Simulation summary

| formula | symmetry | system | theory | remark | result |
|---|---|---|---|---|---|
| Co3Si | P63/mmc | +3% uniaxial strain along [0001], other dimensions held | WC | - | density of states within about 0.2 eV of the Fermi energy 1.169 states/eV per atom |
| tetragonal SrTa2O6 | P4/mmm | +2% biaxial strain in the (001) plane, other dimensions held | GGA-PBEsol | doubtful | conduction-band effective mass 0.41 m0 |
| PtCoO2 delafossite | - | +1.5% uniaxial strain along [0001] | r²SCAN | - | volume 10.3 Å3/atom |
| orthorhombic MnVO4 | Pmc21 | - | r²SCAN | - | density of states within about 0.4 eV of the Fermi energy 0.239 states/eV per atom; spin polarization around the Fermi energy 97.51 %; maximum site-projected spin moment 2.757 Bohr magnetons |
| rhombohedral Si2S3 | R-3 | on the lattice of Ge2S3 | r2SCAN+rVV10 | - | average nearest-neighbor distance 2.358 Å; average distance from the Si site to its first coordination shell 2.366 Å |
| monoclinic C5H8O3S2 | P21/c | - | r²SCAN | - | calculated E_g 3.27 eV |
| monoclinic P4S9 | P21/c | +2% uniaxial strain along [100], other dimensions held | HSE06+D3(BJ) | - | calculated E_g (direct) 3.561 eV |
| orthorhombic Zr4Si4Te2SeS | Aem2 | - | MACE-MPA-0 (machine-learned potential) | doubtful: it relaxed to a cell whose proportions differ from the given one's by over 8% | polycrystalline transverse sound velocity 2.878 km/s; Debye temperature from elastic constants 344.4 K |
| Zr3NbMg2C2 | P3m1 | P3m1 order with 17% unlike pairs | MACE-MPA-0 (machine-learned potential) | - | volume 18.2 Å3/atom |
| tetragonal Ta2Pb | I4/mmm | - | GGA-PBEsol | - | softest optical mode frequency at q = 0 (negative if unstable) 119.8 cm⁻¹ |
| MnP-type ZrTe | Pnma | +4.5% shear strain between [010] and [001] | GGA-PBEsol | - | density of states within about 0.2 eV of the Fermi energy 0.415 states/eV per atom; E_strain 7.364 meV atom⁻¹; σ_shear 2.184 GPa |
| trigonal Pt2Al3 | P-3m1 | +0.75% shear strain between [0001] and [1-100] | TM | - | density of states within about 0.2 eV of the Fermi energy 0.174 states/eV per atom; E_strain 0.229 meV atom⁻¹; σ_shear 0.614 GPa |
| monoclinic AgGe2Te3 | C2/c | - | HSE06 | - | calculated E_g 0.00 eV |
| tetragonal Ta4Ru2NiAl9 | P4mm | -4.5% biaxial strain in the (001) plane | MGGAC | - | density of states within about 0.4 eV of the Fermi energy 0.536 states/eV per atom |
| SrLaPt2P2 | P-3m1 | +1% biaxial strain in the (0001) plane | HSEsol | - | density of states within about 0.2 eV of the Fermi energy 0.155 states/eV per atom |
| tetragonal NbFeIr2 | P4/mmm | - | MACE-MPA-0 (machine-learned potential) | - | isotropic shear modulus μ (Hill approximation) 141.9 GPa; polycrystalline Young's modulus (Hill) 363.8 GPa; single-crystal elastic constant C11 423.0 GPa; single-crystal elastic constant C12 194.9 GPa; single-crystal elastic constant C13 204.6 GPa; single-crystal elastic constant C33 448.2 GPa |